Calculated properties

MgCdHgSe3 [P3m1, no. 156] | PBEsol | bulk elastic modulus 50 GPa